Q: What does HSE06 hybrid DFT give for a N atom occupying an O lattice site neighboring a Sr atom occupying a Hf lattice site in ordered Hf0.5Zr0.5O2 (Pc) (chemically ordered alloy, most stable configuration at every charge state) (remark: the supercell may bias an open shell's anisotropy; not checked against measurements)?
A: The slope of the defect formation energy versus biaxial strain in the (001) plane (tensile positive) for charge state 0 is -233 meV/% and the dE_f/dε (uniaxial stress ∥ [100], tensile ε > 0, q = 0) is -96 meV/%.